{"formula": "ZrTi₂Te", "sg": "Cmcm", "xc": "r²SCAN", "interband ε2 (3 eV)": 17, "interband ε2 (5 eV)": 6.9}
{"formula": "Ba₂In₄GaGe₃", "sg": "P4̄m2", "xc": "r²SCAN", "interband ε2 (3 eV)": 17, "interband ε2 (5 eV)": 5.4}
{"formula": "SrSb₅", "sg": "C2/m", "xc": "r2SCAN+rVV10", "field gradient Vzz (Sr) [×10²¹ V/m²]": -6.15, "field gradient's asymmetry (Sr)": 0.51, "quadrupole coupling size (Sr) [MHz]": 45.4, "highest NQR line (Sr) [MHz]": 7.40}
{"formula": "BaSr₂Pt₉", "sg": "R3̄m", "xc": "r²SCAN", "absorption of a small sphere in water (400 to 700 nm) [μm²/μm³]": 16, "absorption of a small sphere in water (700 to 1350 nm) [μm²/μm³]": 4.2}
{"formula": "Co₄AlGe", "sg": "Pmc2₁", "xc": "r²SCAN", "quadrupole coupling size (Ge) [MHz]": 23.4, "highest NQR line (Ge) [MHz]": 3.87}
{"formula": "CaPd₄Ga₂Al", "sg": "R3̄m", "xc": "r²SCAN", "plasma frequency [eV]": 5.97, "rms Fermi velocity [×10⁵ m/s]": 7.76, "resistivity times mean free path [×10⁻¹⁶ Ω m²]": 11.4, "lowest plasma frequency [eV]": 4.98, "highest plasma frequency [eV]": 6.41, "resistivity times mean free path along best axis [×10⁻¹⁶ Ω m²]": 10.2}
{"formula": "C₈H₁₃CdCl₂N₅O₄", "sg": "P1̄", "xc": "r2SCAN+rVV10", "bulk over shear modulus": 2.86, "longitudinal sound speed [km/s]": 3.88, "transverse sound speed [km/s]": 1.90, "mean sound speed [km/s]": 2.13, "Debye temperature [K]": 295, "minimum lattice thermal conductivity [W/(m K)]": 0.92}
{"formula": "Ti₆PdSn", "sg": "Pm3̄", "xc": "r²SCAN", "site moments (Ti) [μB]": 0.06}
{"formula": "CaAuZn2Si", "sg": "I4mm", "xc": "r²SCAN", "mean Bader basin volume (Ca) [Å³]": 13.7, "mean Bader basin volume (Au) [Å³]": 27.7, "mean Bader basin volume (Zn) [Å³]": 15.5, "mean Bader basin volume (Si) [Å³]": 20.8}
{"formula": "LaAuZn", "sg": "P6₃/mmc", "xc": "r²SCAN", "electrons per atom (filled shells, La 5d)": 2.5, "band centre from the Fermi level (filled shells, La 5d) [eV]": -2.34, "electrons per atom (filled shells, La 4f)": 0.2, "band centre from the Fermi level (filled shells, La 4f) [eV]": -1.78, "electrons per atom (filled shells, Au 5d)": 9.6, "band centre from the Fermi level (filled shells, Au 5d) [eV]": -4.93}
{"formula": "SrPdAuIn₂", "sg": "P4/nmm", "xc": "r²SCAN", "plasma frequency [eV]": 4.81, "rms Fermi velocity [×10⁵ m/s]": 6.91, "resistivity times mean free path [×10⁻¹⁶ Ω m²]": 15.9, "lowest plasma frequency [eV]": 3.49, "highest plasma frequency [eV]": 5.35, "resistivity times mean free path along best axis [×10⁻¹⁶ Ω m²]": 12.7}
{"formula": "Cu₃AsS", "sg": "P2₁/m", "xc": "r²SCAN", "interband ε2 (0.5 eV)": 57, "interband ε2 (0.75 eV)": 41, "interband ε2 (1 eV)": 24, "interband ε2 (1.25 eV)": 13, "interband ε2 (1.5 eV)": 9.0, "interband ε2 (2 eV)": 4.0}